Computed values

With HSE06, we obtain for Ca2Mg4As3P [P3m1] a theoretical band gap Eg of 1.94 eV.